According to r²SCAN+rVV10, Cu$_2$AgZn [P4/mmm] has a mean atomic volume of 13 A^3/atom. According to hybrid DFT (HSE06), Sr$_2$PdPtAg$_2$Ge$_4$ [C222] has a bulk modulus B$_0$ of 79 GPa. According to WC, HfWPt$_4$ [Pmmm] has a DOS within ~0.2 eV of E$_F$ of 0.510 states/eV per atom. At the hybrid DFT (HSE06) level, ZrNbRe2 [P4/mmm, #123] shows a computed electronic band gap of 0.0 eV. According to DFT (PBEsol), Cs$_3$Rb$_2$CuSb$_2$ [R$\bar{3}$m] (+1.5% shear strain between [0001] and [11-20]) has an elastic strain energy of 0.123 meV atom⁻¹ and a σ$_{shear}$ of 0.066 GPa. At the DFT (PBEsol) level, Pt$_2$Ge [I4/mmm] shows a DOS within ~0.2 eV of E$_F$ of 0.267 states/eV per atom, an average Fermi velocity of 10.37 10⁵ m/s, an orientationally averaged unscreened plasma frequency of 7.017 eV, an unscreened plasma energy in the basal plane of 5.825 eV, a bare c-axis plasma frequency ω$_p$,c of 8.936 eV and a mean ρ$_0$ × λ over crystal directions of 11.09 10⁻¹⁶ Ω m². Measurements on Y2O3 (Ia-3) find an electronic permittivity of 3.7 (square of refractive index) and a refractive index of 1.9 (infrared). At the DFT-LDA level, A-type Y2O3 [P-3m1] shows a lowest zone-centre optic mode frequency (negative when imaginary) of 145.3 1/cm, an average high-frequency dielectric constant of 4.498, an isotropically averaged refractive index n(λ → ∞) of 2.121 and a linear birefringence (e-ray index minus o-ray index) of -0.041. According to DFT (PBEsol), Lu2SiO5 [I41/amd] has a formation enthalpy of -3.3 eV per atom. According to HSE06+D3(BJ), HfSnSe$_2$Te$_2$ [P$\bar{3}$m1] (-3.6% uniaxial strain along [0001], other dimensions held) (remark: without LO-TO splitting) has a highest optical phonon frequency at Γ of 258 1/cm. At the DFT (PBEsol) level, Tl3IBr2 [Immm] (remark: doubtful) shows a hole conductivity effective mass (directional harmonic mean) of 0.331 mₑ. At the hybrid DFT (HSE06) level, Ca$_3$PF$_3$ [P2$_1$/m] shows a CBM effective mass of 0.57 mₑ. According to GFN1-xTB (tight binding), Al$_6$P$_5$As [P$\bar{4}$m2] (-0.8% uniaxial strain along [001]) has a mean atomic volume of 21 A^3/atom. At the DFT (PBEsol) level, K$_2$FeGeTe$_4$ [I$\bar{4}$2m] shows a highest spin moment of any atom of 3.237 μ_B. At the SevenNet-0 (machine-learned potential) level, MgPb$_5$ [P$\bar{6}$2m] (remark: without LO-TO splitting) shows a highest optical phonon frequency at Γ of 101 1/cm. According to hybrid DFT (HSE06), ordered In$_{0.25}$Al$_{0.75}$As$_{0.5}$Sb$_{0.5}$ [R3m] (at 3 GPa) has a computed electronic band gap of 1.3 eV. According to DFT (r2SCAN), Sc$_2$RuPt [P4/mmm] (remark: without LO-TO splitting) has a highest optical phonon frequency at Γ of 334 1/cm.